Calculated properties

Ti5In4 (I4/mmm, tetragonal), (110) face, 21.4 Å film by mBEEF (remark: doubtful: it includes the strain energy of another functional's geometry) -> surface energy 1.59 J/m^2
LaIrSb (P31m) by r2SCAN+rVV10 -> DOS near E_F (about ±0.4 eV) 0.518 states/eV per atom
NbRhNi (Amm2, orthorhombic), (010) face, 3.6 Å film by mBEEF -> E_vac − E_F 4.15 eV
HgAlGaTe2Se2 (P1, triclinic) by DFT-r2SCAN -> bulk modulus B_0 33 GPa